{"compound": "KDyTe₂", "space_group": "#166", "method": "HSE06+D3", "remark": "4f levels left out", "computed min. direct gap [eV]": 2.85, "computed fundamental gap including spin–orbit effects [eV]": 1.44}
{"compound": "SrCo₂Nb₂O₈", "space_group": "#142", "method": "r2SCAN+U", "net magnetic moment μ [Bohr magnetons per atom]": 0.00}